DFT results

Pb$_2$Be$_2$PAs$_3$ (space group C2, no. 5) by DFT-HSE06 -> density 6.355 g/cm³, mean distance to the nearest neighbour 2.327 Å, lattice constant a 12.64 Å, lattice constant b 5.630 Å, lattice constant c 5.629 Å, β of the conventional cell 116.2 °